Task: estimate the MN15 result for a neutral lead antisite on the chromium site (Pb_Cr) in potassium lead chromium oxide (K2PbCr2O8) (space group R-3m) (26 atoms per supercell) (remark: doubtful: the cell's symmetry or starting geometry may have kept it from a lower structure).
Answer: calculated widest DOS gap near the Fermi level EF 1.971 eV and calculated highest occupied to lowest unoccupied eigenvalue gap 1.971 eV

Task: estimate the GGA-PBEsol result for K2LiAlH6 (space group Fm-3m).
Answer: E_f -0.31 eV atom⁻¹

Task: estimate the r²SCAN result for a (110)-oriented surface of Ir-Pt-Al compound Ir4PtAl5 (space group P4/mmm) (t_film = 4.1 Å).
Answer: work function 5.09 eV

Task: estimate the PET-OMat-S (machine-learned potential) result for a (001)-oriented surface of Li-Ce-Sn compound LiCeSn2 (space group Cmcm) (t_film = 9.0 Å).
Answer: surface energy γ 0.41 J/m2

Task: estimate the MACE-MPA-0 (machine-learned potential) result for the La-Ru-Ni-Ga compound LaRuNiGa2 (space group P4/nmm).
Answer: E_f -0.54 eV atom⁻¹

Q: What does LDA give for a neutral As-on-Mn antisite in H2MnAsO5 (space group C2/c) (36-atom cell, from the pure elements) (remark: not the ground state; doubtful: it includes the strain energy of another functional's geometry)?
A: The formation enthalpy is 1.71 eV.

Task: estimate the r²SCAN result for a neutral missing fluorine atom (v_F) in TaO2F (space group Imma) (pure-element reservoirs, 32-atom supercell).
Answer: formation enthalpy 6.18 eV

Q: What does r²SCAN give for ScGa11Ge6O30 (space group P1) (remark: doubtful)?
A: The harmonic mean of the directional hole effective masses is 2.123 m₀.

Q: What does r²SCAN give for yttrium nickel phosphide (YNiP) (space group P63/mmc)?
A: The length of lattice vector a is 3.871 Å and the cell parameter along the c axis is 15.58 Å.

Q: What does LDA give for a (010)-oriented surface of Sr2GeNAs (space group P21/m) (t_film = 7.9 Å) (remark: doubtful: it includes the strain energy of another functional's geometry)?
A: The surface energy γ is 0.74 J/m2.

Q: What does GGA-PBEsol give for Ag2Nb3Se6Te (space group Amm2)?
A: The N(E) within ~0.4 eV of EF is 0.391 states/eV per atom.

Q: What does HSE give for indium on the magnesium site (In_Mg) in magnesium cadmium zinc telluride (MgCd2ZnTe4) (space group P1) (1/4 substitution)?
A: The calculated widest DOS gap near the Fermi level EF is 1.518 eV and the calculated highest occupied to lowest unoccupied eigenvalue gap is 0.000 eV.

Task: estimate the TPSS result for a neutral missing zirconium atom (v_Zr) in hafnium zirconium nitride (Hf6Zr2N) (space group Fm-3m) (pure-element reservoirs, 36-atom supercell) (remark: doubtful: it includes the strain energy of another functional's geometry).
Answer: formation enthalpy 2.99 eV

Q: What does HSE give for a (101)-oriented surface of Ti-In-Al compound Ti3InAl2 (space group P4/mmm) (t_film = 8.4 Å)?
A: The work function is 3.76 eV.

Q: What does HISS give for a (10-11)-oriented surface of ilmenite ZnSnO3 (t_film = 4.4 Å)?
A: The E_vac − E_CBM is 4.45 eV.

Q: What does HISS give for a (110)-oriented surface of Ta-V-Fe compound Ta2VFe (space group Fm-3m) (t_film = 4.3 Å) (remark: doubtful: it includes the strain energy of another functional's geometry)?
A: The surface energy γ is 2.89 J/m2.